Simulation summary

| compound | space group | system | method | remark | result |
|---|---|---|---|---|---|
| monoclinic zirconium oxide | - | fluorine replacing oxygen adjacent to an interstitial fluorine atom (F<sub>O</sub>–F<sub>i</sub>), charge -1, spin 1/2, on the O site with 3 Zr at a mean 2.09 Å, about C1 symmetry, nucleus: Zr with 6 O at 2.13 to 2.30 Å and 2 F at 2.31 to 2.52 Å, with the most spin | HSE06 | not checked against measurements | ⁹¹Zr quadrupole coupling constant C<sub>Q</sub> 43.6 MHz; EFG asymmetry parameter η 0.68 |
| ordered Hf<sub>0.5</sub>Zr<sub>0.5</sub>O<sub>2</sub> | Pc | aluminum replacing hafnium adjacent to silicon replacing hafnium (Al<sub>Hf</sub>–Si<sub>Hf</sub>), polar orthorhombic phase, Hf and Zr in alternate (001) planes, charge 0, spin 1/2, about C1 symmetry, nucleus: Zr with 7 O at 2.02 to 2.37 Å, 2.15 Å from the atom with the most spin | PBEsol on HSE06 geometries | a lower, rearranged state exists | ⁹¹Zr quadrupole coupling constant C<sub>Q</sub> 33.4 MHz; N↑ − N↓ in the atom's Voronoi cell -0.007 electrons |
| zirconium orthosilicate (ZrSiO<sub>4</sub>) | I4<sub>1</sub>/amd | lanthanum replacing zirconium adjacent to yttrium replacing zirconium (La<sub>Zr</sub>–Y<sub>Zr</sub>), charge 0, spin 1, about C1 symmetry, nucleus: Zr with 8 O at 2.05 to 2.30 Å, 2.12 Å from the atom with the most spin | HSE06 | the defect's images may have set the spin's place | ⁹¹Zr quadrupole coupling constant C<sub>Q</sub> -22.9 MHz; EFG asymmetry parameter η 0.70; N↑ − N↓ in the atom's Voronoi cell -0.013 electrons; site-projected net spin of s character (PAW sphere) -0.002 electrons; p-orbital spin population in the atom's PAW sphere -0.001 electrons; N<sub>d</sub>↑ − N<sub>d</sub>↓ in the atom's PAW sphere -0.010 electrons |